Calculated properties

Within OFR2, trigonal MoLi2F6 [P312, #149] (-0.5% biaxial strain in the (0001) plane) is found to have a total magnetic moment per atom of 0.22 μB/atom.

Within MS-B86bl, trigonal In5Cu3Co2 [P3m1, #156] is found to have a total magnetic moment per atom of 0.29 μB/atom.

Within DFT (r2SCAN), MnCo3Pd [Imm2] (-3.6% biaxial strain in the (010) plane, other dimensions held) is found to have a total magnetic moment per atom of 1.72 μB/atom.

Within DFT (r2SCAN), TiMoCo3Pt3 [P-4m2] (-2.25% biaxial strain in the (001) plane) is found to have a total magnetic moment per atom of 0.47 μB/atom.

Within DFT (r2SCAN), Ru2Ag2Co [R3m] (spins up-up-down) is found to have a total magnetic moment per atom of 0.12 μB/atom.

Within optB86b-vdW, UPdGe [P-62m] is found to have a total magnetic moment per atom of 0.81 μB/atom.

Within DFT-PBEsol, trigonal RhNiF6 [P-31c, #163] is found to have a total magnetic moment per atom of 0.37 μB/atom.

tetragonal Ni2Au2Co [I4mm, #107] (on the lattice of CoPd2Ni2) was studied in hybrid DFT (HSE06), where its total magnetic moment per atom equals 0.72 μB/atom.

Within AM05+SOC, cubic ReMnSr2O6 [Fm-3m, #225] (remark: doubtful) is found to have a total magnetic moment per atom of 0.26 μB/atom. Experiment gives ReMnSr2O6 (double perovskite, P21/c) a saturation moment per atom of 0.28 μB (4.2 K, at 5 T).

MnFe2Al4 [R-3m] was studied in DFT (r2SCAN), where its total magnetic moment per atom equals 0.00 μB/atom.

HfZrMoTiO8 [P222] (+1.6% uniaxial strain along [010], other dimensions held) was studied in mTASK, where its total magnetic moment per atom equals 0.17 μB/atom.

cubic PbCoNi2 [F-43m, #216] was studied in MGGAC, where its total magnetic moment per atom equals 0.55 μB/atom.

Co2In3MnS8 [R-3m] was studied in DFT (r2SCAN), where its total magnetic moment per atom equals 0.71 μB/atom.

tetragonal MnScGe [I4/mmm, #139] was studied in PBEsol+SOC, where its total magnetic moment per atom equals 0.94 μB/atom.

tetragonal Co2B [I4/mcm, #140] (+1.2% biaxial strain in the (001) plane) was studied in DFT-PBEsol, where its total magnetic moment per atom equals 0.58 μB/atom. Measurements on unstrained Co2B (Al2Cu type, I4/mcm) find a saturation moment per atom of 0.507 μB (bulk magnetic measurements).

orthorhombic Co6Mn5Si [Immm, #71] was studied in DFT (r2SCAN), where its total magnetic moment per atom equals 1.75 μB/atom.

Sr2CrTaO6 [I4/m] was studied in LDA+U (remark: not the ground state), where its total magnetic moment per atom equals 0.30 μB/atom.

Within rVV10, monoclinic C6H14Cl4CoP2 [P21/c, #14] is found to have a total magnetic moment per atom of 0.11 μB/atom.

Within DFT-PBEsol, trigonal Ni3Pd3Co4 [P3m1, #156] is found to have a total magnetic moment per atom of 0.99 μB/atom.

Within vdW-DF, tetragonal RhFe2Cr [I4/mmm, #139] (remark: doubtful) is found to have a total magnetic moment per atom of 0.64 μB/atom.

tetragonal Zn2MnMgN [P4/mmm, #123] was studied in OFR2 (remark: not the ground state), where its total magnetic moment per atom equals 0.56 μB/atom.

Sr2Mn4PbSi3 [Amm2] (on the lattice of Sr2Mn4Si3Ge) was studied in BEEF-vdW, where its total magnetic moment per atom equals 0.76 μB/atom.

Within PBEsol+SOC, cubic PdMnFe2 [Fm-3m, #225] is found to have a total magnetic moment per atom of 2.03 μB/atom.

tetragonal Co6VGe [P4/mmm, #123] (-1.5% biaxial strain in the (001) plane, other dimensions held) was studied in TASK (remark: doubtful), where its total magnetic moment per atom equals 0.82 μB/atom.